| compound | space group | case | functional | remark | change in relaxed cleavage energy per niobium atom (energy of segregation from the crystal to the cleaved surface, negative means embrittlement) [eV] | relative change in relaxed cleavage energy compared with the pristine crystal [%] |
|---|---|---|---|---|---|---|
| cubic Al | #225 | cleavage along a (111) plane doped with Nb at Al sites, Nb areal density 3.63 nm⁻², i.e. 1 per 4 in-plane primitive cells, uncharged cell, interlayer spacing 2.30 Å at the cut | r2SCAN meta-GGA | this method missed its lab check | 0.30 | 9.2 |